First-principles data

wurtzite Al<sub>0.75</sub>Sc<sub>0.25</sub>N doped with 8.33% La on the cation sites, (0001)-oriented film at +2% biaxial strain, single Al<sub>32</sub>Sc<sub>12</sub>La<sub>4</sub>N<sub>48</sub> special quasirandom structure, lowest unconstrained polarization-switching path found for 48 formula units by PBEsol (remark: not checked against measurements) => switching barrier 46.7 meV per formula unit
polar orthorhombic (Pca21) ZrO2 with Bi on 12.5% of the cation sites and compensating vacancies on 3.12% of the O sites, stress-free, one quasi-random Zr28Bi4O62 cell, uniform polarization reversal with oxygen crossing the cation planes, through Pbcm by r2SCAN+rVV10 (remark: not checked against measurements) => switching barrier 145.9 meV per formula unit, energy of the reversed state relative to the start, with the dopants left in place 28.5 meV per formula unit, spontaneous polarization (half the charge switched along c) 70.5 μC/cm²
polar o-ZrO<sub>2</sub> with 6.25% of the cations replaced by Gd and 1.56% of the O sites left vacant as compensation, biaxially strained (0%) (111) film, single Zr<sub>30</sub>Gd<sub>2</sub>O<sub>63</sub> SQS, coherent polarization reversal by exchange of the polar and nonpolar spacer layers by PBEsol (remark: not checked against measurements) => switching barrier 20.9 meV per formula unit, energy of the reversed state relative to the start, with the dopants left in place 6.5 meV per formula unit, spontaneous polarization (half the charge switched along c) 48.4 μC/cm²
polar orthorhombic Hf<sub>0.5</sub>Zr<sub>0.5</sub>O<sub>2</sub> (space group Pca2₁), uniform cation-plane-crossing switching path through Pbcm (oxygen crosses), (111) film, ε<sub>biax</sub> = -3%, one quasirandom Hf<sub>16</sub>Zr<sub>16</sub>O<sub>64</sub> cell by PBEsol (remark: not checked against measurements) => switching barrier 117.6 meV per formula unit, spontaneous polarization (half the charge switched along c) 64.4 μC/cm²
wurtzite AlN alloyed with Sc at 16.7% of cation sites, with Sc filling contiguous (0001) planes in turn, stress-free conditions, Al<sub>40</sub>Sc<sub>8</sub>N<sub>48</sub> computational cell, 48 formula units reversing polarization by the lowest-barrier unconstrained path located by r2SCAN+rVV10 (remark: not checked against measurements) => switching barrier 78.5 meV per formula unit
wurtzite Al0.67Sc0.33N with Y on 8.33% of the cation sites, (0001) film at 0% biaxial strain, one quasi-random Al28Sc16Y4N48 cell, lowest unconstrained path found for polarization reversal in 48 formula units by HSE06 on r2SCAN+rVV10 geometries (remark: not checked against measurements) => switching barrier 63.0 meV per formula unit
Ce-doped polar orthorhombic HfO<sub>2</sub> (Pca2₁) with Ce on 6.25% of cation sites, uniform cation-plane-crossing switching path through Pbcm (oxygen crosses), (001) film, ε<sub>biax</sub> = -1%, one quasirandom Hf<sub>30</sub>Ce<sub>2</sub>O<sub>64</sub> cell by r2SCAN (remark: not checked against measurements) => switching barrier 171.4 meV per formula unit, energy of the reversed state relative to the start, with the dopants left in place -0.1 meV per formula unit, spontaneous polarization (half the charge switched along c) 70.0 μC/cm²
polar o-HfO<sub>2</sub> with 3.12% of the cations replaced by Sr and 1.56% of the O sites left vacant as compensation, uniform cation-plane-crossing switching path through Pbcm (oxygen crosses), (001) film, ε<sub>biax</sub> = 0%, one quasirandom Hf<sub>31</sub>SrO<sub>63</sub> cell by r2SCAN+rVV10 (remark: not checked against measurements) => switching barrier 163.1 meV per formula unit, energy of the reversed state relative to the start, with the dopants left in place -0.1 meV per formula unit, spontaneous polarization (half the charge switched along c) 65.8 μC/cm²
polar orthorhombic (Pca21) Hf0.5Zr0.5O2 with Y on 6.25% of the cation sites and compensating vacancies on 1.56% of the O sites, (001) film at -1% biaxial strain, one quasi-random Hf15Zr15Y2O63 cell, uniform polarization reversal with the polar and spacer layers swapping roles by HSE06 on r2SCAN+rVV10 geometries (remark: not checked against measurements) => switching barrier 48.1 meV per formula unit
Ca/Mo co-substituted Pca2₁ ZrO<sub>2</sub> (Ca on 3.12% of cation sites, Mo on 3.12% of cation sites), unstressed, a single quasi-random Zr<sub>30</sub>CaMoO<sub>64</sub> supercell, uniform P reversal in which polar and spacer layers trade places by LDA (remark: not checked against measurements) => switching barrier 29.7 meV per formula unit, energy of the reversed state relative to the start, with the dopants left in place 0.0 meV per formula unit, spontaneous polarization (half the charge switched along c) 55.9 μC/cm²
polar orthorhombic (Pca21) Hf0.5Zr0.5O2 with Al on 6.25% of the cation sites and compensating vacancies on 1.56% of the O sites, (001) film at -1% biaxial strain, one quasi-random Hf15Zr15Al2O63 cell, lowest unconstrained path found for polarization reversal in 32 formula units by r2SCAN (remark: not checked against measurements) => switching barrier 28.9 meV per formula unit
polar o-ZrO<sub>2</sub> with 3.12% of the cations replaced by Sr and 1.56% of the O sites left vacant as compensation, film orientation (111), biaxial strain -2%, one Zr<sub>31</sub>SrO<sub>63</sub> SQS, switching path: uniform, via tetragonal by HSE06 on r2SCAN+rVV10 geometries (remark: not checked against measurements) => switching barrier 35.7 meV per formula unit
polar orthorhombic (Pca21) Hf0.5Zr0.5O2 with Lu on 12.5% of the cation sites and Nb on 12.5% of the cation sites, stress-free, one quasi-random Hf12Zr12Lu4Nb4O64 cell, uniform polarization reversal through the tetragonal structure by HSE06 on r2SCAN+rVV10 geometries (remark: not checked against measurements) => switching barrier 38.2 meV per formula unit
polar orthorhombic HfO<sub>2</sub> (space group Pca2₁), (001) thin film, 0% biaxial misfit strain, collective polarization reversal with O²⁻ moving across the cation layers, via space group Pbcm by HSE06 on r2SCAN+rVV10 geometries (remark: not checked against measurements) => switching barrier 202.0 meV per formula unit
polar orthorhombic (Pca21) ZrO2 with Ce on 6.25% of the cation sites, (001) film at -1% biaxial strain, one quasi-random Zr30Ce2O64 cell, uniform polarization reversal with oxygen crossing the cation planes, through Pbcm by r2SCAN (remark: not checked against measurements) => switching barrier 139.4 meV per formula unit, energy of the reversed state relative to the start, with the dopants left in place -0.1 meV per formula unit, spontaneous polarization (half the charge switched along c) 68.6 μC/cm²
polar o-HfO<sub>2</sub> with 3.12% of the cations replaced by Ni and 1.56% of the O sites left vacant as compensation, zero stress, one Hf<sub>31</sub>NiO<sub>63</sub> SQS supercell, coherent switching path through the t-phase by r2SCAN+rVV10 (remark: not checked against measurements; the tetragonal structure is distorted) => switching barrier 72.2 meV per formula unit, energy of the reversed state relative to the start, with the dopants left in place 19.7 meV per formula unit, spontaneous polarization (half the charge switched along c) 50.2 μC/cm²
wurtzite Al<sub>0.67</sub>Sc<sub>0.33</sub>N doped with 8.33% Ga on the cation sites, zero stress, one Al<sub>28</sub>Sc<sub>16</sub>Ga<sub>4</sub>N<sub>48</sub> SQS supercell, coherent switching path through the planar layered-hexagonal structure by HSE06 on r2SCAN+rVV10 geometries (remark: not checked against measurements) => switching barrier 97.3 meV per formula unit
polar o-ZrO<sub>2</sub> with 6.25% of the cations replaced by Al and 1.56% of the O sites left vacant as compensation, uniform cation-plane-crossing switching path through Pbcm (oxygen crosses), (111) film, ε<sub>biax</sub> = +2%, one quasirandom Zr<sub>30</sub>Al<sub>2</sub>O<sub>63</sub> cell by r2SCAN (remark: not checked against measurements; the polar phase is strongly distorted) => switching barrier 160.4 meV per formula unit, energy of the reversed state relative to the start, with the dopants left in place 14.0 meV per formula unit, spontaneous polarization (half the charge switched along c) 81.8 μC/cm²
polar o-ZrO<sub>2</sub> with 6.25% of the cations replaced by Mn and 3.12% of the O sites left vacant as compensation, no applied stress, one quasirandom Zr<sub>30</sub>Mn<sub>2</sub>O<sub>62</sub> supercell, lowest-energy route found for polarity inversion of 32 f.u., path unconstrained by PBEsol (remark: not checked against measurements; its saddle is one of uniform reversal) => switching barrier 23.4 meV per formula unit
polar orthorhombic (Pca21) Hf0.5Zr0.5O2 with Al on 6.25% of the cation sites and compensating vacancies on 1.56% of the O sites, stress-free, one quasi-random Hf15Zr15Al2O63 cell, uniform polarization reversal with the polar and spacer layers swapping roles by r2SCAN+rVV10 (remark: not checked against measurements) => switching barrier 43.1 meV per formula unit, energy of the reversed state relative to the start, with the dopants left in place 24.4 meV per formula unit, spontaneous polarization (half the charge switched along c) 43.2 μC/cm²
wurtzite AlN with Zn on 8.33% of the cation sites and V on 4.17% of the cation sites, stress-free, one quasi-random Al42Zn4V2N48 cell, lowest unconstrained path found for polarization reversal in 48 formula units by LDA (remark: not checked against measurements) => switching barrier 88.7 meV per formula unit
wurtzite GaN co-doped with Mg (4.17% of cation sites) and Zr (4.17% of cation sites), zero stress, one Ga<sub>44</sub>Mg<sub>2</sub>Zr<sub>2</sub>N<sub>48</sub> SQS supercell, coherent switching path through the planar layered-hexagonal structure by PBEsol (remark: not checked against measurements) => switching barrier 393.5 meV per formula unit, energy of the reversed state relative to the start, with the dopants left in place 0.9 meV per formula unit, spontaneous polarization (half the charge switched along c) 130.5 μC/cm²
polar o-HfO<sub>2</sub> with 18.8% of the cations replaced by Sc and 4.69% of the O sites left vacant as compensation, no applied stress, one quasirandom Hf<sub>26</sub>Sc<sub>6</sub>O<sub>61</sub> supercell, lowest-energy route found for polarity inversion of 32 f.u., path unconstrained by HSE06 on r2SCAN+rVV10 geometries (remark: not checked against measurements; the polar phase is strongly distorted; a more distorted form of the stress-free polar phase is lower) => switching barrier 45.0 meV per formula unit
wurtzite AlN doped with 8.33% La on the cation sites, (0001)-oriented film at -1% biaxial strain, single Al<sub>44</sub>La<sub>4</sub>N<sub>48</sub> special quasirandom structure, lowest unconstrained polarization-switching path found for 48 formula units by r2SCAN+rVV10 (remark: not checked against measurements) => switching barrier 54.5 meV per formula unit